DFT results

crystal; space group; expt.; functional; energy of formation [eV per atom]
Co₂Sn₅; C2/c; -; r2SCAN; 0.2
Ga₂Al₃SI₉; P1; -; r2SCAN; -0.7
Y₈CoAl₇W₈O₄₈; P1; -; r2SCAN+rVV10; -3.1
WPd4; I4/m; -; r2SCAN; -0.1
ScZr₇N₈; P-6m2; -; r2SCAN+rVV10; -2.0
Na3Li3As2; P21/m; -; r2SCAN; -0.7
Zn2SiS2; R3m; -; r2SCAN; -0.7
CsNaSn₂Sb₂; R-3m; -; r2SCAN+rVV10; -0.4
Tl₄SnTe₃; I4/mcm; -; r2SCAN+rVV10; -0.3
SmHgMo₂O₈; P-1; -; r2SCAN+rVV10; -2.3
Mo₄Ga₃Al₁₇; R32; -; r2SCAN; -0.2
NbGaSi; Cmcm; -; rev-vdW-DF2; -0.4
InBi₃; P-3m1; -; r2SCAN+rVV10; 0.0
K₄TaNb₃O₈F₈; P2/c; -; r2SCANh; -3.2
chalcopyrite CaGeN₂; -; -; r2SCAN; -0.8
ScGeTe₃; R-3; -; r2SCAN; -0.8
NaLi4F5; Cmc21; -; r2SCAN; -3.1
Ba₂Ge₂Te₅; Pna2₁; -; r2SCAN+rVV10; -1.0
Sc₃SiN₂; P6₃/mmc; -; r2SCAN; -1.6
NbI₄; Cmc2₁; formation enthalpy = -260 kJ/mol; r2SCAN+D4; -0.6
MgSc₄Te₄Se; R3m; -; r2SCAN+rVV10; -1.3
Cu2Ta4O11; C2/c; -; PBEsol; -2.4
BeS₂; Pa-3; -; r2SCAN; -0.5
Dy₄Mg₂ZrGeO₁₂; P-1; -; r2SCAN+rVV10; -3.5
Ba₂TiTaO₆; Fm-3m; -; PBEsol; -3.2
PbGeTe₂; R3m; -; r2SCAN; -0.2
IrB; F-43m; -; HSE06+D3; 0.2
AsCl₂F; Pnma; -; HSE06+D3; -1.3
SrGa₂As₂O; R3m; -; r2SCANh; -1.4
HgSi₁₈C₁₈; P-3m1; -; r2SCAN; -0.2
SiC₃; P4₂/nmc; -; r2SCAN; 0.8
V₂Mo₂O₁₁; P1; -; r2SCANh; -2.2